DFT results

Task: estimate the r2SCAN+U result for rhombohedral magnesium chromium fluoride MgCrF₆ (No. 148).
Answer: formation energy -3.1 eV per atom

Q: What does r2SCAN+rVV10 give for monoclinic PaH₃F₉ (No. 9)?
A: The formation energy is -2.6 eV per atom.

Task: estimate the r2SCAN result for trigonal rubidium lithium cadmium hydride Rb₃LiCd₂H₈ (No. 164).
Answer: formation energy -0.2 eV per atom

Q: What does r2SCAN+rVV10 give for trigonal Zr₂CI₂ (No. 164)?
A: The formation energy is -1.1 eV per atom.

Q: What does r2SCAN+rVV10 give for orthorhombic AsHS₂ (No. 33)?
A: The formation energy is -0.2 eV per atom.

Task: estimate the r2SCAN result for Rh5Ga4Al (P4/mmm).
Answer: formation energy -0.8 eV per atom

Q: What does r2SCAN give for tetragonal intermetallic CaHfAu₂ (No. 123)?
A: The formation energy is -0.6 eV per atom.

Task: estimate the r2SCAN result for tetragonal intermetallic BaRhIn₅ (No. 123).
Answer: formation energy -0.4 eV per atom